First-principles data

[r2SCAN+D3(BJ)-ATM] Hf4CN [Cmmm]: DOS near E_F (about ±0.2 eV) = 0.415 states/eV per atom
[LDA (VWN)] HfMoN2 [Pmmn]: DOS near E_F (about ±0.2 eV) = 0.526 states/eV per atom
[DFT (r2SCAN)] LaTaNbCu2 [I-4m2], at the lattice parameters of LaTaNbIr2: DOS near E_F (about ±0.2 eV) = 1.287 states/eV per atom
[HISS] Zr3Zn [Pmmm]: DOS near E_F (about ±0.2 eV) = 0.963 states/eV per atom
[r2SCAN+SOC] YCu5Te [P4/mmm]: DOS near E_F (about ±0.2 eV) = 0.434 states/eV per atom
[r2SCAN+rVV10] MnNiPdSe6 [P312] (remark: not the ground state): DOS near E_F (about ±0.2 eV) = 0.322 states/eV per atom, near-E_F spin polarization = 22.53 %, largest single-site spin moment (m_max) = 3.287 μB
[TASK] VTaNb [P3m1], at the lattice parameters of TiTaNb: DOS near E_F (about ±0.2 eV) = 1.444 states/eV per atom, average v_F = 3.230 10⁵ m/s
[DFT (r2SCAN)] YPtAuAg [I-4m2]: DOS near E_F (about ±0.2 eV) = 0.492 states/eV per atom, average v_F = 5.019 10⁵ m/s
[DFT-LDA] Pd5AgS [P4/mmm], on the lattice of Pd5AgSe (remark: doubtful): DOS near E_F (about ±0.2 eV) = 0.558 states/eV per atom
[rVV10] Y2ZnPt3 [R-3m], at the lattice parameters of Y2ZnNi3: DOS near E_F (about ±0.2 eV) = 0.494 states/eV per atom
[rev-vdW-DF2] LaHfPd2 [P4/mmm]: DOS near E_F (about ±0.2 eV) = 0.906 states/eV per atom
[AM05] Nb3B2 [P4/mbm]: DOS near E_F (about ±0.2 eV) = 0.283 states/eV per atom
[DFT-LDA] Ba2LiAuAs2 [P-6m2], -2% equibiaxial strain in (10-10): DOS near E_F (about ±0.2 eV) = 0.021 states/eV per atom
[HSE03] ZrS [P4/nmm], -1% biaxial strain in the (001) plane: DOS near E_F (about ±0.2 eV) = 0.591 states/eV per atom, average v_F = 4.618 10⁵ m/s, energy difference ΔE with respect to the unstrained lattice = 2.355 meV/atom, avg. in-plane stress (+ = tension) = -2.520 GPa
[hybrid DFT (HSE06)] ZrAu2Ga [I4/mmm]: DOS near E_F (about ±0.2 eV) = 0.374 states/eV per atom, average v_F = 6.996 10⁵ m/s
[DFT (PBEsol)] ZrAl2Si [Cmcm]: DOS near E_F (about ±0.2 eV) = 0.285 states/eV per atom, VRH shear modulus G = 74.31 GPa, VRH Young's modulus = 184.4 GPa, isotropic Poisson ratio (VRH) = 0.241, polycrystalline P-wave velocity = 7.066 km s⁻¹, speed of sound (shear waves, polycrystal) = 4.129 km s⁻¹
[mBEEF] AgSn2 [C2/m]: DOS near E_F (about ±0.2 eV) = 0.383 states/eV per atom
[r2SCAN+SOC] ordered Zr0.75Ti0.25Si [Pm]: DOS near E_F (about ±0.2 eV) = 0.256 states/eV per atom
[vdW-DF2] RhIr2 [I4/mmm], on the lattice of RhCu2: DOS near E_F (about ±0.2 eV) = 1.104 states/eV per atom, average v_F = 5.795 10⁵ m/s
[DFT (PBEsol)] Pd3IrGeSi3 [R3]: DOS near E_F (about ±0.2 eV) = 0.355 states/eV per atom
[HSE12s] YCr2GeSi [I4mm] (remark: not the ground state): DOS near E_F (about ±0.2 eV) = 0.324 states/eV per atom, near-E_F spin polarization = 18.65 %, largest single-site spin moment (m_max) = 3.619 μB
[DFT-LDA] TaAu5 [C2/m], under an applied pressure of 3 GPa: DOS near E_F (about ±0.2 eV) = 0.438 states/eV per atom
[DFT (PBEsol)] V3RuN [Pm-3m]: DOS near E_F (about ±0.2 eV) = 0.829 states/eV per atom, VRH shear modulus G = 90.28 GPa, VRH Young's modulus = 244.1 GPa, elastic stiffness constant C11 = 488.1 GPa, elastic stiffness constant C12 = 167.2 GPa, elastic stiffness constant C44 = 60.20 GPa
[DFT (r2SCAN)] Cu3Pt [Pmm2]: DOS near E_F (about ±0.2 eV) = 0.304 states/eV per atom, average v_F = 6.917 10⁵ m/s, ħω_p (directional average) = 6.130 eV, direction-averaged ρλ = 10.56 10⁻¹⁶ Ω m²